Calculations on Sc2SnO2 (I4/mmm) with r2SCAN yield a bulk modulus of 80 GPa. Calculations on BiRuO3F2 (C2/c) with HSE06 yield a calculated least direct gap of 1.40 eV. With r2SCAN+U, we obtain for TaWO5 (P2_1/c) a shear modulus of 76 GPa and a Young's modulus of 192 GPa. Calculations on CoInF7 (P21) with r2SCAN+U+rVV10 yield a formation energy of -2.16 eV per atom. With r2SCAN, we obtain for LuZrFe8B2 (P6/mmm) a net magnetic moment of 1.37 μB per atom. Calculations on Cu3ScO6 (Cmmm) with r2SCAN+U yield a formation energy of -1.35 eV per atom. With r2SCAN+rVV10 fit to orders, we obtain for CrTeI (Pmmn) a magnon bandwidth by the fit to orders of 98 meV, a Curie-Weiss temperature by the fit to orders of 410 K, a mean-field Curie temperature by the fit to orders of 410 K and a spin-wave stiffness by the fit to orders of 132 meV Å². Calculations on Ca3Ni5 (P6_3/mmc) with r2SCAN yield a volume of 16.8 Å³ per atom. With r2SCAN+U, we obtain for V4O5F7 (P1) a calculated least direct gap of 1.05 eV. With HSE06 with spin-orbit coupling, we obtain for PbSnPo2 (R-3m) an excess of the least direct gap over the band gap by HSE06 with spin-orbit coupling of 0.13 eV, a narrowing of HSE06's band gap by spin-orbit coupling of 0.12 eV and a band gap by HSE06 without spin-orbit coupling of 0.18 eV. With r2SCAN+U, we obtain for In2CrO3 (P21/c) a volume of 15.1 Å³ per atom. Calculations on the Th2SbON(01-11) surface (P3m1) with r2SCAN+rVV10 yield a surface energy of 0.85 J/m².